Calculated properties

Calculations on BiIn3Te4 (Immm) with r²SCAN+rVV10 yield a density of states at the Fermi level with spin-orbit coupling of 0.53 per eV per atom.
Calculations on RhPd5 (Cmmm) with r²SCAN yield a magnetization M of 0.6 Bohr magnetons per atom.